DFT results

We ran PBEsol on the Mg(Cd)^× defect in Mg2CdZnTe4 [R3m, No. 160] (32-atom supercell, referenced to the pure elements) and found that its defect formation enthalpy ΔHf is -0.9 eV.